Computed values

DFT (PBEsol) predicts that hexagonal SnReS₄ (tin rhenium sulfide) in P6̄m2, hexagonal has a DOS within ~0.2 eV of E_F of 0.389 states/eV per atom.